Simulation summary

PET-OMat-S (machine-learned potential) gives Ca<sub>3</sub>In<sub>6</sub>BiSb<sub>2</sub> (C2/m) a shear modulus (Hill average) of 13.65 GPa, a Young's modulus (Hill average) of 36.51 GPa, a highest zone-centre vibration of the computed cell of 169.9 cm⁻¹, an energy of mixing from CaIn2Bi and CaIn2Sb in the P4/mmm structure of -0.366 meV/atom, a Poisson's ratio (Hill average) of 0.337 and a longitudinal speed of sound in a polycrystal of 2.989 km/s. PET-OMat-S (machine-learned potential) predicts that Ti<sub>6</sub>N (P-31m) has a shear modulus (Hill average) of 65.68 GPa, a Young's modulus (Hill average) of 167.5 GPa, an elastic constant C11 of 207.6 GPa, an elastic constant C12 of 83.53 GPa, an elastic constant C13 of 77.39 GPa and an elastic constant C33 of 228.1 GPa.